Simulation summary

Task: estimate the DFT (r2SCAN) result for a regular Ge-Ge bond with added F near the interface of nitrided GeO2 on Ge(001) (1.1 Å into the Ge from interface 2) (remark: one site in one model; one charge is only metastable; the passivant doesn't stay bonded at the defect; the same calculation in HSE06 missed its lab check).
Answer: thermodynamic transition level ε(0/-1) relative to the Ge valence band maximum -0.20 eV